Computed values

## LuScPd2 (Fm-3m, No. 225)
PBEsol results
average volume per atom: 18 Å^3/atom

## KPt2P2 (I4/mmm)
r2SCAN results
flat-surface solar absorptance: 50 %
−ε′/ε″ (633 nm): 0.00
optical reflectivity at a wavelength of 633 nm: 31 %
VLT of a 10 nm film: 56 %